Simulation summary

We ran hybrid DFT (HSE06) on Ti2Pt3Cu3(10-10) in R32, no. 155 (10.1 Å thick film) and found that its electronic density of states near the Fermi level (within about 0.2 eV) is 0.373 states/eV per atom.
We ran optPBE-vdW on neutral selenium on the sulfur site (SeS) (next to 2 Hf and 1 Ti) in a sheet of Hf2TiS4Se2 (27 atoms per supercell) and found that its electron affinity (EA) is 5.6 eV.
We ran WC on scheelite CaWO4(101) (9.5 Å thick film) and found that its calculated VBM–CBM gap is 4.1 eV.
We ran PBEsol+DMFT on A15 Cr3Ir and found that its calculated VBM–CBM gap is 0.0 eV. Experiment gives Cr3Ir (Pm-3n) a band gap of 0 eV (a metal, no gap).
When BeO(0001) in P63/m, no. 176 (5.5 Å thick film) is calculated with DFT (r2SCAN), the E_vac − E_VBM is 7.8 eV.
When ZnPbSe2 in P4/mmm, no. 123 is calculated with r²SCAN+SOC, the calculated VBM–CBM gap is 0.0 eV.
We ran hybrid DFT (HSE06) on Ti2Co(001) in I4/mmm, no. 139 (9.5 Å thick film) and found that its magnetic moment per atom is 0.5 μ_B/atom.
When Sc substituting for Zr in ZrTiTe4 in P2/m (1 in 4) is calculated with rVV10, the energy of substitution is -0.4 eV.
We ran r²SCAN+SOC on Au6CuAl2(001) in Fmmm, no. 69 (12.4 Å thick film) (remark: doubtful: it includes the strain energy of another functional's geometry) and found that its surface energy is 1.1 J m⁻².
We ran hybrid DFT (HSE06) on a rhenium atom occupying a bismuth lattice site (ReBi) (site 1 of 2) in rhombohedral BaBiO3 in R-3, no. 148 (1-in-6 replacement) (remark: doubtful) and found that its calculated largest spacing between adjacent energy levels near the Fermi level is 1.996 eV and its calculated electronic gap between occupied and empty levels is 1.996 eV.
We ran hybrid DFT (HSE06) on a film with its surfaces parallel to the (010) planes of TiRh2 (thickness ~12 Å, Hf replacing the outermost Ti atoms) and found that its workfunction is 4.7 eV.
We ran hybrid DFT (HSE06) on MgLa2Y in C2/m, no. 12 and found that its calculated VBM–CBM gap is 0.0 eV.
When CdHgS2(10-10) in R-3m, no. 166 (7.1 Å thick film) is calculated with SG4, the E_vac − E_VBM is 4.9 eV.
When neutral tantalum on the antimony site (TaSb) in Ta2NbSb in P42/mmc, no. 131 (vs. pure elements, 32 atoms/cell) is calculated with hybrid DFT (HSE06) (remark: doubtful: it includes the strain energy of another functional's geometry), the defect formation enthalpy ΔH_f is 0.9 eV.
We ran DFT (PBEsol) on Mn3Sb2(10-11) in R-3m, no. 166 (4.5 Å thick film) (remark: doubtful) and found that its electronic density of states near the Fermi level (within about 0.2 eV) is 0.774 states/eV per atom, its spin polarization near the Fermi level is -23.62 % and its maximum site-projected spin moment is 3.062 μ_B.
We ran hybrid DFT (HSE06) on a lead atom occupying a germanium lattice site (PbGe) in TiIrGe in P-62c, no. 190 (1-in-12 replacement) and found that its energy of substitution is 1.6 eV.
We ran vdW-DF2 on neutral magnesium on the zinc site (MgZn) in Mg7Zn in P3m1, no. 156 (supercell of 72 atoms, under magnesium-rich conditions) (remark: doubtful: it includes the strain energy of another functional's geometry) and found that its defect formation enthalpy ΔH_f is 0.1 eV.
We ran r²SCAN+rVV10 on chalcopyrite ZnSiAs2 (remark: doubtful: it includes the strain energy of another functional's geometry) and found that its E_f is -0.3 eV per atom. When ZnSiAs2 (I-42d) is measured, the formation enthalpy is -92.9 kJ/mol, or -0.241 eV/atom.
When a platinum atom occupying an iridium lattice site (PtIr) (site 2 of 2) in MoIr2 in Pnma, no. 62 (1-in-16 replacement) is calculated with r²SCAN+SOC, the energy of substitution is 0.2 eV.
When Ir5In3 in Cmmm, no. 65 is calculated with optPBE-vdW, the electronic density of states near the Fermi level (within about 0.4 eV) is 0.891 states/eV per atom.
We ran DFT (PBEsol) on neutral palladium on the bismuth site (PdBi) in Bi2Pd in Pa-3, no. 205 (supercell of 24 atoms, under bismuth-rich conditions) and found that its defect formation enthalpy ΔH_f is 1.7 eV.
We ran DFT (PBEsol) on CoCu(11-20) in R-3m, no. 166 (5.0 Å thick film) (remark: doubtful) and found that its spin polarization near the Fermi level is -53.51 %.
We ran PBEsol+DMFT on RhPS in P213, no. 198 and found that its largest screened d-shell local moment in the paramagnetic phase is 0.015 μ_B and its largest instantaneous d-electron local moment is 1.174 μ_B.
When a lanthanum atom occupying a lutetium lattice site (LaLu) in C-type Lu2Si2O7 (1-in-6 replacement) is calculated with r²SCAN+D3(BJ), the energy of substitution is 0.2 eV.